Calculated properties

Formula & Space group & Method & Bulk modulus [GPa] \\
\hline
MgZn5Te6 & P3m1, trigonal & GGA-PBEsol & 47 \\
Cd2SnS3 & Immm & GGA-PBEsol & 73 \\
KB2BiO6 & R-3 & GGA-PBEsol & 51 \\
V4Fe3W & Im-3m, cubic & PET-OMat-S (machine-learned potential) & 204 \\
Al5Bi2AsSb2 & R3m, rhombohedral & PET-OMAD-S (machine-learned potential) & 48 \\
Zr3HfZn4 & P4/mmm, tetragonal & GGA-PBEsol & 121 \\
SrNiCuAl & R3m, rhombohedral & PET-OMat-S (machine-learned potential) & 59 \\
Pb2Ge7Si3 & P3m1 & PET-OMat-S (machine-learned potential) & 51 \\
CsK2Bi & Fm-3m & r²SCAN & 13 \\
YPd2P2 & P4/mmm & GGA-PBEsol & 142 \\
Ti4ZrC4 & I4/m & GGA-PBEsol & 213 \\
SrCaPd2Si2 & P4mm, tetragonal & HSE06 & 57 \\
Ir2CoAl4 & R-3m, rhombohedral & MACE-MPA-0 (machine-learned potential) & 179 \\
CuAgZnGeS4 & I-4, tetragonal & GAM & 54 \\
TiPdPb & F-43m, cubic & LDA & 132 \\
HfTi2S2Se4 & P3m1, trigonal & rVV10 & 38 \\